compound & space group & theory & result \\
\hline
monoclinic Sc$_5$S$_6$ & C2/m, No. 12 & r2SCAN meta-GGA & absorptive part of the interband relative permittivity at 0.5 eV 4.7; absorptive part of the interband relative permittivity at 0.75 eV 23; absorptive part of the interband relative permittivity at 1 eV 8.0; absorptive part of the interband relative permittivity at 1.25 eV 3.4; absorptive part of the interband relative permittivity at 1.5 eV 2.0; absorptive part of the interband relative permittivity at 2 eV 1.1 \\
orthorhombic CoMnP$_2$ & Pmn2$_1$, No. 31 & r2SCAN meta-GGA & ħω_p 2.15 eV; root mean square (RMS) electron velocity on the Fermi surface 1.76 ×10⁵ m/s; λ × ρ$_0$ 20.8 ×10⁻¹⁶ Ω m²; minimum plasma energy ħω_p 0.97 eV; maximum plasma energy ħω_p 3.25 eV; resistivity scaling figure of merit ρλ for the best axis 10.0 ×10⁻¹⁶ Ω m² \\
Na5NbO5 & C2/c & r2SCAN meta-GGA & Bader partial charge averaged over Na sites 0.86 e; Bader partial charge averaged over Nb sites 2.71 e; Bader partial charge averaged over O sites -1.40 e \\
monoclinic Au$_9$Mg$_2$ & C2/m, No. 12 & r2SCAN meta-GGA & Re(ε) at 633 nm -16; imaginary relative permittivity (2nk) at 633 nm 7.2 \\
rhombohedral PtCo$_2$Si$_4$ & R$\bar{3}$m, No. 166 & r2SCAN meta-GGA & Co-3d N(E$_F$) per eV per Co atom 0.65; Pt-5d N(E$_F$) per eV per Pt atom 0.26; Si-3p N(E$_F$) per eV per Si atom 0.26 \\
cubic SnRu$_2$Mg & Fm$\bar{3}$m, No. 225 & r2SCAN + SOC & spin part of the magnetisation 0.12 T \\
rhombohedral Ni$_9$ZrMg$_2$ & R$\bar{3}$m, No. 166 & r2SCAN meta-GGA & site-projected magnetic moment of Zr -0.09 μ_B \\
K3AgF6 & P21/c & r2SCAN meta-GGA & nearest-neighbour bond length d(Ag–F) 2.08 Å; nearest-neighbour bond length d(K–F) 2.54 Å \\
orthorhombic Au$_2$Ir$_4$B$_3$ & Amm2, No. 38 & r2SCAN meta-GGA & Ir 5d electron count per atom (filled states) 7.8; mean energy of the filled iridium 5d states measured from the Fermi level -3.76 eV; Au 5d electron count per atom (filled states) 9.7; mean energy of the filled gold 5d states measured from the Fermi level -4.25 eV; B 2p electron count per atom (filled states) 2.5; mean energy of the filled boron 2p states measured from the Fermi level -5.31 eV \\
monoclinic LaBaN$_4$ & C2, No. 5 & r2SCAN meta-GGA & mean Bader basin volume V$_{Bader}$ of Ba 24.1 Å3; mean Bader basin volume V$_{Bader}$ of La 20.3 Å3; mean Bader basin volume V$_{Bader}$ of N 13.4 Å3 \\
monoclinic Pt$_3$ZrSi$_2$ & C2/m, No. 12 & r2SCAN meta-GGA & nearest-neighbour bond length d(Pt–Si) 2.30 Å; nearest-neighbour bond length d(Zr–Pt) 2.89 Å \\
cubic Ta$_4$ZnS$_8$ & F$\bar{4}$3m, No. 216 & r2SCAN meta-GGA & formation energy from the elements -1.18 eV per atom \\